Calculated properties

Crystal	Space group	System	Theory	Remark	Result
(010)-oriented In2GaPAs2 surface	Imm2	4.2 Å thin film	DFT (PBEsol)	-	specific surface energy 0.51 J m⁻²
B20 NiSi	P213	Au substituting for Ni, 25% Au	PW91	-	D(E) averaged from about 0.4 eV below to about 0.4 eV above E_F 0.408 states/eV per atom
berndtite (SnS2)	P-3m1	ultrathin sheet, 3-layer	PBE+D3(BJ)	-	energy of cleavage 0.33 J m⁻²
(001)-oriented alpha-cristobalite-like CO2 surface	P4_12_12	8.5 Å thin film	DFT-LDA	doubtful: it includes the strain energy of another functional's geometry	specific surface energy -0.14 J m⁻²